tetragonal SrCaF4 (P4/mmm) by SevenNet-0 (machine-learned potential) -> bulk modulus K 71 GPa
LiMnPO4 (I-4), (100) surface, 9.7 Å film by PET-OMat-S (machine-learned potential) -> E_surf 0.6 J m⁻²
InGaSb2 (P3m1), (11-20) surface, 6.7 Å film by PBE -> conduction band minimum below the vacuum level 4.2 eV
monoclinic HZO (P21) by PBE0@PBE -> theoretical smallest direct gap 6.448 eV
monoclinic K5Cl3Br2 (100) surface (C2/m), 13.3 Å thick film by r2SCAN -> theoretical smallest direct gap 4.496 eV
MoSSe (P-6m2), neutral S vacancy, 24-atom cell by LDA -> theoretical energy separation between the highest filled and lowest empty states 0.000 eV
hexagonal NbWSe4 (P-6m2) by rev-vdW-DF2 -> electronic density of states near the Fermi level (within about 0.4 eV) 0.417 states/eV per atom
tetragonal LiPt6Cd (P4/mmm) by PBEsol -> electronic density of states near the Fermi level (within about 0.4 eV) 0.709 states/eV per atom
BCT-zinc(II) oxide (100) surface, 5.6 Å thick film by HSE06@PBE -> theoretical smallest direct gap 3.148 eV; vs lab value: bulk ZnO (P63mc): band gap = 3.3 eV (298 K)
orthorhombic IrPtGe2 (010) surface (Pmn21), 11.0 Å thick film by PBEsol -> electronic density of states near the Fermi level (within about 0.2 eV) 0.511 states/eV per atom
rhombohedral Al5P2As3 (11-20) surface (R3m), 4.0 Å thick film by AM05 (remark: doubtful: it includes the strain energy of another functional's geometry) -> E_surf 0.7 J m⁻²
monoclinic SnSiO4 (010) surface (P21/c), 4.6 Å thick film by HSE06@PBE -> conduction band minimum below the vacuum level 5.6 eV